Calculated properties

an extra Fe atom in amorphous SiO2 (charge -1, Fermi level at mid-gap, mean over cells' lowest sites) was studied in r2SCAN+rVV10 on r2SCAN geometries (remark: not checked against measurements; a learned potential made the glass), where its E_sol vs. bulk Fe equals 5.27 eV and its solution energy relative to an isolated Fe atom equals 0.38 eV.